Computed values

| Compound | Case | Theory | Remark | Result |
|---|---|---|---|---|
| clean Cu(111) | HfI4 adsorbed on a full inhibitor layer of ethanol (bound by EtOH → C2H5O* + ½ H2; 4.7 per nm²), less one molecule per cell,, 1.48 nm² cell, gas at 10 Pa | transition-state theory on rev-vdW-DF2//r2SCAN+rVV10 | not checked against measurements; the inhibitors move aside, over an unknown barrier; with estimated vibrations | common logarithm of the fraction of sites occupied by the intact molecule at equilibrium at 250 °C, disregarding reactions 0.0 |
| F/NH-terminated amorphous Si3N4 (4.3 F nm⁻², 4.3 NH nm⁻²) | MoF6 adsorbed, 1.16 nm² cell, gas at 10 Pa | transition-state theory on r2SCAN+rVV10 | not checked against measurements; one patch of a glass that a learned potential made; the slab has a lower form | common logarithm of the fraction of sites occupied by the intact molecule at equilibrium at 250 °C, disregarding reactions -8.5 |
| amorphous Al2O3 with 7.2 OH per nm² | isopropoxodimethylaluminium adsorbed on a full inhibitor layer of aniline (bound by aniline + OH* → C6H6N* + H2O; 4.5 per nm²), 1.11 nm² cell, gas at 10 Pa | transition-state theory on HSE06-D3(BJ)//r2SCAN+rVV10 | not checked against measurements; one patch of a glass that a learned potential made; the slab has a lower form; with estimated vibrations | common logarithm of the fraction of sites occupied by the intact molecule at equilibrium at 250 °C, disregarding reactions -9.0 |
| a-SiO2 slab with 4.1 surface OH per nm² | bis(cyclopentadienyl)cobalt adsorbed on a full inhibitor layer of acetic acid (bound by AcOH + OH* → C2H3O2* + H2O; 3.4 per nm²), 1.45 nm² cell, gas at 10 Pa | transition-state theory on rev-vdW-DF2//r2SCAN+rVV10 | not checked against measurements; one patch of a glass that a learned potential made; the slab has a lower form; with estimated vibrations | common logarithm of the fraction of sites occupied by the intact molecule at equilibrium at 250 °C, disregarding reactions -7.8 |
| Si(100)-(2×1) with H-Si-Si-H surface dimers (one H per dimer atom) | HfI4 adsorbed, 1.18 nm² cell, gas at 10 Pa | transition-state theory on optB88-vdW//r2SCAN+rVV10 | not checked against measurements | common logarithm of the fraction of sites occupied by the intact molecule at equilibrium at 250 °C, disregarding reactions -8.4 |
| bare Mo(110) | MoOF4 adsorbed on a full inhibitor layer of bis(dimethylamino)dimethylsilane (bound by SiMe2(NMe2)2 → SiC6H17N2* + ½ H2; 2.0 per nm²), 1.54 nm² cell, gas at 10 Pa | transition-state theory on r2SCAN+rVV10 | not checked against measurements; the inhibitors move aside, over an unknown barrier; with estimated vibrations | common logarithm of the fraction of sites occupied by the intact molecule at equilibrium at 400 °C, disregarding reactions 0.0 |
| pristine TiN(100) | bis(cyclopentadienyl)dihydridomolybdenum adsorbed, 1.16 nm² cell, gas at 10 Pa | transition-state theory on r2SCAN+rVV10 | not checked against measurements; crowded by its periodic images; the adsorbed molecule has a nearly broken bond | common logarithm of the fraction of sites occupied by the intact molecule at equilibrium at 250 °C, disregarding reactions 0.0 |
| bare W(110) | HfCl4 adsorbed on a full inhibitor layer of butanoic acid (bound by nPrCOOH → C4H7O* + O* + ½ H2; 4.0 per nm²), less one molecule per cell,, 1.48 nm² cell, gas at 10 Pa | transition-state theory on r2SCAN+rVV10 | not checked against measurements; with estimated vibrations | common logarithm of the fraction of sites occupied by the intact molecule at equilibrium at 250 °C, disregarding reactions 0.0 |
| clean Ru(0001) | (2,4-dimethylpentadienyl)(ethylcyclopentadienyl)ruthenium adsorbed on a full inhibitor layer of bis(dimethylamino)dimethylsilane (bound by SiMe2(NMe2)2 → SiC6H17N2* + ½ H2; 1.9 per nm²), 1.57 nm² cell, gas at 10 Pa | transition-state theory on optB88-vdW//r2SCAN+rVV10 | not checked against measurements; with estimated vibrations | common logarithm of the fraction of sites occupied by the intact molecule at equilibrium at 250 °C, disregarding reactions -6.7 |
| a-WO3 with 4.1 OH/nm² (W native oxide model) | bis(ethylcyclopentadienyl)ruthenium adsorbed on a full inhibitor layer of bis(dimethylamino)dimethylsilane (bound by SiMe2(NMe2)2 + 2 H* → SiC4H13N* + C2H7N; 2.0 per nm²), less one molecule per cell,, 1.46 nm² cell, gas at 10 Pa | transition-state theory on HSE06-D3(BJ)//r2SCAN+rVV10 | not checked against measurements; one patch of a glass that a learned potential made; with estimated vibrations | common logarithm of the fraction of sites occupied by the intact molecule at equilibrium at 250 °C, disregarding reactions -3.7 |
| a-HfO2 slab with 6.7 surface OH per nm² | tetrakis(tert-butoxo)hafnium adsorbed on a full inhibitor layer of aniline (bound by aniline + OH* → C6H6N* + H2O; 4.2 per nm²), 1.19 nm² cell, gas at 10 Pa | transition-state theory on rev-vdW-DF2//r2SCAN+rVV10 | not checked against measurements; crowded by its periodic images; one patch of a glass that a learned potential made; with estimated vibrations | common logarithm of the fraction of sites occupied by the intact molecule at equilibrium at 250 °C, disregarding reactions -9.4 |
| Cu2O(100) surface bearing 5.6 bridging OH groups per nm², representing the native oxide of copper | tetraisopropoxohafnium adsorbed, 1.43 nm² cell, gas at 10 Pa | transition-state theory on HSE06-D3(BJ)//r2SCAN+rVV10 | not checked against measurements; crowded by its periodic images; includes a rearrangement of the surface | common logarithm of the fraction of sites occupied by the intact molecule at equilibrium at 250 °C, disregarding reactions -2.6 |